Calculated properties

1. gas-phase dissociative electron attachment e⁻ + BMe2I → BMe2 + I⁻: r2SCAN-D4//ωB97X-D3(BJ) (remark: not checked against measurements) thermochemical threshold energy at 0 K 0.58 eV
2. ScPdZn (#63), r2SCAN-optimized geometry with lattice parameters a < c < b: r2SCAN ballistic conductance per area (across the (111) plane) 0.624 ×10¹⁵ S/m²
3. bare W(110) surface, reaction ethanedithiol → S* + C2H4* + S* + H* + H* (in which further bonds part too; ethanedithiol = 1,2-ethanedithiol), cell footprint 1.13 nm², gas pressure set to 10 Pa: transition-state theory on optB88-vdW//r2SCAN+rVV10 (remark: r2SCAN+rVV10 missed its lab check on sticking probabilities; other bonds change too; the saddle covers only part of the step; the saddle may be that of another motion; with estimated vibrations) log10 of the rate constant of the reaction from the adsorbed state in s⁻¹ (250 °C) 10.8
4. amorphous In-Ga oxide (In:Ga = 1:5), O atom (neighbours Ga at 1.84 Å (which has 4 O), Ga at 1.92 Å (6 O), In at 2.14 Å (6 O); 2.31 Å from the defect) at interstitial H (charge 0; as H on metal; nearest metals Ga at 2.2 Å, In at 2.8 Å, Ga at 2.8 Å, Ga at 3.0 Å and Ga at 3.1 Å): HSE06 on r2SCAN geometries (remark: a learned potential made the glass; the structure isn't a minimum in HSE06; this form is never the stable one in HSE06) net s spin on the atom (in its PAW sphere) 0.004 electrons, net p spin on the atom (in its PAW sphere) 0.041 electrons